DFT results

Compound	System	Method	Remark	Mean bond length of O bound to 2 cations (at the face with the higher vacuum level) [Å]	Mean Bader charge of O bound to 2 cations (at the face with the higher vacuum level) [e]	Mean bond length of O bound to 3 cations (at the face with the higher vacuum level) [Å]	Mean Bader charge of O bound to 3 cations (at the face with the higher vacuum level) [e]
substrate-free Hf0.5Zr0.5O2 film 3 cation layers thick, cut parallel to the (111) plane of the non-polar Pbcn crystal	4.9 x 5.7 x 5.2 Å reference cell for hkl, interleaved Hf and Zr planes, uncovered surfaces	r2SCAN+rVV10	not checked against measurements; it may have no barrier to the lower form; only metastable	1.98	-1.26	2.13	-1.36